Computed values

1. Ti–Zr–O glass (18.7 at.% Ti, 14.7 at.% Zr and 66.7 at.% O): r2SCAN+rVV10 (remark: a learned potential made the glass) harmonic vibrational heat capacity per unit mass at 100 K 0.198 kJ/(kg K), harmonic vibrational heat capacity per unit mass at 150 K 0.325 kJ/(kg K), harmonic vibrational heat capacity per unit mass at 200 K 0.426 kJ/(kg K), harmonic vibrational heat capacity per unit mass at 250 K 0.502 kJ/(kg K), harmonic vibrational heat capacity per unit mass at 300 K 0.558 kJ/(kg K), harmonic vibrational heat capacity per unit mass at 400 K 0.628 kJ/(kg K)
2. glassy MoZnAlB (atomic ratio Mo:Zn:Al:B = 44:18:12:26): r2SCAN (remark: a learned potential made the glass) harmonic vibrational heat capacity per unit mass at 100 K 0.183 kJ/(kg K), harmonic vibrational heat capacity per unit mass at 150 K 0.253 kJ/(kg K), harmonic vibrational heat capacity per unit mass at 200 K 0.297 kJ/(kg K), harmonic vibrational heat capacity per unit mass at 250 K 0.327 kJ/(kg K), harmonic vibrational heat capacity per unit mass at 300 K 0.348 kJ/(kg K), harmonic vibrational heat capacity per unit mass at 400 K 0.372 kJ/(kg K)
3. GeTeS glass (atomic ratio Ge:Te:S = 50:23:27): r2SCAN+rVV10 (remark: a learned potential made the glass) harmonic vibrational heat capacity per unit mass at 100 K 0.225 kJ/(kg K), harmonic vibrational heat capacity per unit mass at 150 K 0.271 kJ/(kg K), harmonic vibrational heat capacity per unit mass at 200 K 0.295 kJ/(kg K), harmonic vibrational heat capacity per unit mass at 250 K 0.308 kJ/(kg K), harmonic vibrational heat capacity per unit mass at 300 K 0.316 kJ/(kg K), harmonic vibrational heat capacity per unit mass at 400 K 0.324 kJ/(kg K)
4. amorphous Cr50Al25C25: r2SCAN (remark: a learned potential made the glass) harmonic vibrational heat capacity per unit mass at 500 K 0.637 kJ/(kg K), harmonic vibrational heat capacity per unit mass at 600 K 0.654 kJ/(kg K)
5. Si–Ca–B–O glass (15.5 at.% Si, 14.7 at.% Ca, 9.6 at.% B and 60.2 at.% O): r2SCAN+rVV10 (remark: a learned potential made the glass) harmonic vibrational heat capacity per unit mass at 100 K 0.303 kJ/(kg K), harmonic vibrational heat capacity per unit mass at 150 K 0.458 kJ/(kg K), harmonic vibrational heat capacity per unit mass at 200 K 0.580 kJ/(kg K), harmonic vibrational heat capacity per unit mass at 250 K 0.678 kJ/(kg K), harmonic vibrational heat capacity per unit mass at 300 K 0.758 kJ/(kg K), harmonic vibrational heat capacity per unit mass at 400 K 0.879 kJ/(kg K)
6. glassy WTaB (atomic ratio W:Ta:B = 55:5:40): r2SCAN (remark: a learned potential made the glass) harmonic vibrational heat capacity per unit mass at 500 K 0.198 kJ/(kg K), harmonic vibrational heat capacity per unit mass at 600 K 0.204 kJ/(kg K)
7. Ti–La–Hf–O glass (17 at.% Ti, 12.4 at.% La, 6 at.% Hf and 64.6 at.% O): r2SCAN+rVV10 (remark: a learned potential made the glass) harmonic vibrational heat capacity per unit mass at 100 K 0.174 kJ/(kg K), harmonic vibrational heat capacity per unit mass at 150 K 0.260 kJ/(kg K), harmonic vibrational heat capacity per unit mass at 200 K 0.327 kJ/(kg K), harmonic vibrational heat capacity per unit mass at 250 K 0.375 kJ/(kg K), harmonic vibrational heat capacity per unit mass at 300 K 0.411 kJ/(kg K), harmonic vibrational heat capacity per unit mass at 400 K 0.456 kJ/(kg K)
8. Si–Li–B–O glass (29.1 at.% Si, 4.3 at.% Li, 2.5 at.% B and 64.1 at.% O): r2SCAN+rVV10 (remark: a learned potential made the glass) harmonic vibrational heat capacity per unit mass at 100 K 0.280 kJ/(kg K), harmonic vibrational heat capacity per unit mass at 150 K 0.438 kJ/(kg K), harmonic vibrational heat capacity per unit mass at 200 K 0.572 kJ/(kg K), harmonic vibrational heat capacity per unit mass at 250 K 0.684 kJ/(kg K), harmonic vibrational heat capacity per unit mass at 300 K 0.779 kJ/(kg K), harmonic vibrational heat capacity per unit mass at 400 K 0.924 kJ/(kg K)
9. amorphous Sn63Ga27W10 oxide: r2SCAN+rVV10 (remark: a learned potential made the glass) harmonic vibrational heat capacity per unit mass at 100 K 0.159 kJ/(kg K), harmonic vibrational heat capacity per unit mass at 150 K 0.239 kJ/(kg K), harmonic vibrational heat capacity per unit mass at 200 K 0.301 kJ/(kg K), harmonic vibrational heat capacity per unit mass at 250 K 0.349 kJ/(kg K), harmonic vibrational heat capacity per unit mass at 300 K 0.384 kJ/(kg K), harmonic vibrational heat capacity per unit mass at 400 K 0.430 kJ/(kg K)
10. Zn–In–Ga–O glass (29.9 at.% Zn, 13.8 at.% In, 2.3 at.% Ga and 54 at.% O): r2SCAN+rVV10 (remark: a learned potential made the glass) harmonic vibrational heat capacity per unit mass at 100 K 0.208 kJ/(kg K), harmonic vibrational heat capacity per unit mass at 150 K 0.295 kJ/(kg K), harmonic vibrational heat capacity per unit mass at 200 K 0.360 kJ/(kg K), harmonic vibrational heat capacity per unit mass at 250 K 0.406 kJ/(kg K), harmonic vibrational heat capacity per unit mass at 300 K 0.439 kJ/(kg K), harmonic vibrational heat capacity per unit mass at 400 K 0.479 kJ/(kg K)
11. Si–Ti–O glass (31 at.% Si, 2.3 at.% Ti and 66.7 at.% O): r2SCAN+rVV10 (remark: a learned potential made the glass; the cells have voids) harmonic vibrational heat capacity per unit mass at 500 K 0.954 kJ/(kg K), harmonic vibrational heat capacity per unit mass at 600 K 1.02 kJ/(kg K)
12. amorphous In75Ga25 oxide: r2SCAN+rVV10 (remark: a learned potential made the glass) harmonic vibrational heat capacity per unit mass at 500 K 0.443 kJ/(kg K), harmonic vibrational heat capacity per unit mass at 600 K 0.456 kJ/(kg K)